First-principles data

crystal  space group  system  theory  remark  result
4H-KTaO3  -  P21, zero stress  r2SCAN+rVV10  not checked against measurements; the 4H hexagonal cell's phonons weren't tested  mean bond length of K 2.942 Å; effective coordination number of K 11.5; mean bond length of Ta 1.978 Å; effective coordination number of Ta 5.6
HfO2 (polar orthorhombic Pca2₁) doped with Mg on 6.25% of the cation sublattice and charge-balanced by vacancies on 3.12% of O sites  -  (111) growth plane, +2% biaxial strain, disorder represented by a single quasi-random Hf30Mg2O62 supercell  r2SCAN+rVV10  not checked against measurements  mean static permittivity (at fixed strain) 23.7; static permittivity normal to the film (at fixed strain) 23.8; mean optical permittivity 4.59; static permittivity along the long axis a (at fixed strain) 20.3; static permittivity along b (at fixed strain) 24.7; static permittivity along the polar axis c (at fixed strain) 26.0
gas-phase ion-pair formation e⁻ + TaF5(NMe3) → TaF4(NMe3)⁺ + F⁻ + e⁻  -  -  B2GP-PLYP-D3(BJ)//ωB97X-D3(BJ)  not checked against measurements  thermochemical threshold energy at 0 K 8.99 eV
unimolecular decomposition of the free GaH2(NiPr2) cation to H + GaH(NiPr2)⁺  -  -  ωB97M-V//ωB97X-D3(BJ)  not checked against measurements  dissociation energy at 0 K 1.89 eV
EtCOOH adsorbed on bare NiSi(010), in the setting Pnma, whose b is the shortest axis  -  molecular adsorption, coverage 0.89 nm⁻²  rev-vdW-DF2  not checked against measurements; the thin slab distorts; the surface is metastable, as it has a lower form; at best metastable, as a reacted form is lower in r2SCAN+rVV10; a bond of the surface opens  adsorption energy (negative if bound) -1.74 eV
gas-phase oxidative addition Pt(CH3)2(cod) + CH4 → PtH(CH3)3(cod)  -  cod: 1,5-cyclooctadiene  ωB97M-V//ωB97X-D3(BJ)  this method missed its lab check on activation energies  activation enthalpy at 298 K (from separated reactants, singlet path) 204.9 kJ/mol
the reaction MoO2Cl2(g) + 3 SiH4(g) → Mo(s) + SiCl2(g) + 2 SiH3OH(g) + 2 H2(g)  -  -  ωB97M-V with measured sublimation enthalpies  this method missed its lab check  reaction enthalpy at 298 K -2.76 eV
bare Cu(111)  -  reaction [C5H4N]* + Hf(MeCp)2Me(OMe) → Me* + [C5H4N]Hf(MeCp)2(OMe)* (Hf(MeCp)2Me(OMe) = methoxo(methyl)bis(methylcyclopentadienyl)hafnium) at a full inhibitor layer of pyridine (bound by pyridine → C5H4N* + ½ H2; 4.7 per nm²), 1.48 nm² cell, gas at 10 Pa  transition-state theory on optB88-vdW//r2SCAN+rVV10  not checked against measurements; from a constrained structure, not a true saddle; with estimated vibrations  Arrhenius activation energy of the reaction from the adsorbed state (250 °C) 5.59 eV; log10 of the rate constant of the reaction from the adsorbed state in s⁻¹ (250 °C) -42.3; log10 of the reaction probability per collision (250 °C) -53.6
ZnEt2 adsorbed on fluorinated anatase TiO2(101), with 5.2 terminal F and 5.2 bridging F per nm²  -  molecular adsorption, coverage 0.86 nm⁻²  rev-vdW-DF2//r2SCAN+rVV10  not checked against measurements; the gap nearly closes, so it's sensitive to the cell and method  adsorption energy (negative if bound) -0.74 eV
β-N4Si3  -  pair made of Ti replacing Si and C replacing Si, charge +1, C1 symmetry, local vibrational mode: the highest of 2, mainly a stretch of N-C  DFT (r2SCAN)  -  isotope shift of the harmonic wavenumber (¹³C in place of ¹²C at the defect's C) -32.1 cm-1; isotope shift of the harmonic wavenumber (¹⁵N in place of ¹⁴N at an N 1.36 Å from the defect's C) -9.4 cm-1
orthorhombic La2Sn5  Cmmm  at the r2SCAN equilibrium geometry, lattice constants ordered a < c < b  LAK + Boltzmann transport with a constant relaxation time  the same calculation in r2SCAN missed its lab check on Hall coefficients for a constant mean free path; a component's sign depends on the scattering that is assumed; so anisotropic that a polycrystal's value can lie far from the mean  ordinary weak-field Hall coefficient at 295 K (negative if electron-like) (field along a) 0.267 ×10⁻¹⁰ m³/C; ordinary weak-field Hall coefficient at 295 K (negative if electron-like) (field along b) -1.78 ×10⁻¹⁰ m³/C; ordinary weak-field Hall coefficient at 295 K (negative if electron-like) (field along c) 10.2 ×10⁻¹⁰ m³/C; ordinary weak-field Hall coefficient at 295 K (negative if electron-like) (averaged over directions) 2.90 ×10⁻¹⁰ m³/C
NHN(a) → N2(a) + H(a) on the Ru(10-15) facet  -  -  harmonic transition-state theory on RPBE//rev-vdW-DF2  -  log10 of the forward rate constant in s⁻¹ (200 °C) 3.5; log10 of the forward rate constant in s⁻¹ (300 °C) 5.3; log10 of the forward rate constant in s⁻¹ (400 °C) 6.5; log10 of the backward rate constant in s⁻¹ (300 °C, per site at unit coverages) 1.5
4H-SiC  P63mc  interstitial H, in the lowest form on its migration path  hybrid DFT (HSE06)  a rival form or path lies close; not checked against measurements  relaxation volume (charge -1, Fermi level at the valence band top) 2.6 Å³; relaxation volume (charge -1, Fermi level at the conduction band bottom) 2.3 Å³
amorphous silicon oxycarbide with 9% C and no H (modelled as Si42C10O64)  -  one Ne atom, at one cell's bottleneck, in a ring of 7 Si and 7 O atoms, centred 2.28 Å from the nearest atom of the undisturbed glass, closest contact Ne to O 2.43 Å  PBE0-D3(BJ) on r2SCAN+rVV10 geometries  not checked against measurements; the glass is a bond-switching model  barrier to permeation (highest point of the easiest path through the glass, relative to the free gas) 0.32 eV; barrier to diffusion (highest point of the easiest path through the glass, relative to the lowest site) 0.39 eV
silicon (100) surface, 2×1 dimer reconstruction, with one chlorine atom on each dimer atom  -  reaction HfCl4 → HfCl3* + Cl* (opening one of the surface's Si-Si bonds), supercell area 1.18 nm², p_gas = 10 Pa  transition-state theory on r2SCAN+rVV10  this method missed its lab check on sticking probabilities; a higher saddle may lie on the way; a lower path may exist; the saddle covers only part of the step; with estimated vibrations  log10 of the prefactor of the reaction from the adsorbed state in s⁻¹ (250 °C) 11.3; log10 of the rate constant of the reaction from the adsorbed state in s⁻¹ (250 °C) -11.2
fluorinated α-Al2O3(0001), with 10.2 F per nm²  -  ligand transfer F* + Hhfac → hfac* + HF, which hands hfac to a top Al atom (originally bonded to 2 O and 2 F), 1.37 nm² cell  r2SCAN+rVV10  the starting site has a lower form  O-Al distance at the transition state (a bond that the reaction forms) 2.21 Å; H-F distance at the transition state (a bond that the reaction forms) 1.11 Å; H-O distance at the transition state (a bond that the reaction breaks) 1.26 Å; F-Al distance at the transition state (a bond that the reaction breaks) 1.86 Å; lower bound on the transition state's imaginary frequency 412 cm-1
wurtzite ZnO with Sr on 25% of the cation sites  -  stress-free, one quasi-random Zn36Sr12O48 cell  DFT (r2SCAN)  not checked against measurements  lattice constant a 3.410 Å; lattice constant c 5.371 Å
gas-phase reaction SiMe3Cl + NH3 → SiMe2Cl(NH2) + CH4  -  -  PBE0-D3(BJ)  -  magnitude of the transition state's imaginary frequency 1196 cm-1; N-H distance in the transition state (breaking bond) 1.394 Å; Si-C distance in the transition state (breaking bond) 2.255 Å; C-H distance in the transition state (forming bond) 1.296 Å; Si-N distance in the transition state (forming bond) 1.911 Å
amorphous In-Ga-Zn-O (In:Ga:Zn = 2:1:2)  -  O atom (bonded to 2 Ga and 1 Zn at 1.82 to 1.99 Å), quenched structure 1, no defects  r2SCAN with semicore states  such values missed their lab check; a learned potential made the glass  quadrupole coupling C_Q of ¹⁷O 4.39 MHz
ZrO2 with the tetragonal P42/nmc structure  -  coherent with the (011) plane of the polar phase at -1% biaxial strain, in its own most stable orientation  r2SCAN+rVV10  not checked against measurements  mean optical permittivity 5.10
octafluorocyclobutane adsorbed on bare TiN(100)  -  coverage 0.86 per nm², reacted: split into C4F6 (on Ti) and 2 × F (on Ti), 2 C-F bonds opened  vdW-DF2  the same calculation in r2SCAN+rVV10 missed its lab check; other products may be lower  reactive adsorption energy from the gas (negative if exothermic) -4.83 eV
indium gallium oxide (amorphous, 1 In per 2 Ga)  -  In atom (neighbours O at 2.08, 2.14, 2.17, 2.17 and 2.23 Å; nearest metal Ga at 3.14 Å; 4.77 Å from the defect) at an O vacancy holding one H (charge 0; as H on metal; the missing O was bonded to 2 Ga; nearest metals Ga at 1.6 Å, Ga at 1.9 Å, Ga at 2.6 Å, In at 3.2 Å and Ga at 3.5 Å)  DFT (r2SCAN)  a learned potential made the glass; it may ionize in a larger cell; this form is never the stable one in HSE06  net s spin on the atom (in its PAW sphere) 0.003 electrons; net p spin on the atom (in its PAW sphere) 0.001 electrons; net d spin on the atom (in its PAW sphere) 0.000 electrons
amorphous In-Ga-Zn-O (In:Ga:Zn = 1:4:1)  -  O vacancy (charge +1; the missing O was bonded to 3 Ga; nearest metals Ga at 1.7 Å, Ga at 2.1 Å, Ga at 2.4 Å, Ga at 3.4 Å and In at 3.6 Å)  hybrid DFT (HSE06)  not checked against measurements; a learned potential made the glass  energy relative to the mean of the two neighbouring charge states (positive if this form is never stable) 0.82 eV
antipolar o-Hf0.5Zr0.5O2 (100) film (Pbca, freestanding, 12 cation layers thick)  -  hkl relative to a 10.0 Å × 5.2 Å × 5.1 Å cell, alternating Hf and Zr cation planes, unpassivated  r2SCAN+rVV10  the same calculation in HSE06 missed its lab check; the k-mesh can miss a band edge  ionisation energy (from the bulk band edge, mean of both faces) 7.79 eV